Simulation summary

[r²SCAN] Y2CuZn2 in #71: interband ε2 (3 eV) = 4.9, interband ε2 (5 eV) = 5.5